1. Be2CeCl8Rb (R-3): r2SCAN+U computed band gap 2.1 eV
2. Pd4Pt3 (C2/m): HSE06 computed band gap 0.0 eV
3. AsCo2NiO6 (R3): r2SCAN+U computed band gap 2.8 eV
4. O7Ta2Zn2 (C2/m): HSE06 computed band gap 5.1 eV
5. cesium octahydrotriborate (Cmcm): r²SCAN computed band gap 6.4 eV
6. FeAu2CrS4 (P-3m1): r²SCAN computed band gap 0.4 eV
7. TiFeIrSn (F-43m): r²SCAN computed band gap 0.0 eV
8. Ni3InN (Pm-3m): HSE06 computed band gap 0.0 eV
9. Cd2O6Rb3Sb (C2/m): HSE06 computed band gap 3.2 eV
10. Mg3HgTe4 (P-43m): HSE06 computed band gap 2.0 eV
11. IrKS2 (R-3m): HSE06 computed band gap 2.3 eV
12. AlCr2CsO8 (C2/m): HSE06 computed band gap 3.7 eV
13. Br8In2RbTa (P2/m): HSE06 computed band gap 0.9 eV
14. HfZr12Al3 (P4/mmm): r²SCAN computed band gap 0.0 eV
15. CsKS2SiTe (C2/m): HSE06 computed band gap 2.9 eV
16. AgCu2PSe4 (I-42m): HSE06 computed band gap 1.2 eV